{"formula": "half-Heusler ZrCoBi", "xc": "r2SCAN+rVV10", "V/N [Å^3/atom]": 20}